DFT results

When AgNi₃Al₄ in P4/mmm is calculated with r²SCAN+rVV10, the computed VBM–CBM gap is 0.00 eV.